Crystal & Symmetry & Theory & Result \\
\hline
orthorhombic Hf3Zn5 & Cmcm & DFT (r2SCAN) & computed bandgap 0.00 eV \\
monoclinic Cu4FeGe2S7 & C2 & DFT (r2SCAN) & volume 18.3 Å3/atom \\